| Compound | Symmetry | System | Theory | Remark | Minimum stable charge [e] |
|---|---|---|---|---|---|
| θ-Al2O3 | C2/m | Si on Al's site next to a vacancy of O | hybrid DFT (HSE06) | some electrons of Si_Al–v_O(-4) may be the host's own; Si_Al–v_O(-4) may not be converged; shallow levels aren't counted | -4 |
| diamond-cubic Ge | Fd-3m | vacancy of Ge next to a vacancy of Ge | hybrid DFT (HSE06) | shallow levels aren't counted | -4 |
| zinc-blende GaSb | F-43m | Be on Ga's site next to a vacancy of Ga | hybrid DFT (HSE06) | Be_Ga–v_Ga can rearrange into a lower defect; shallow levels aren't counted | -3 |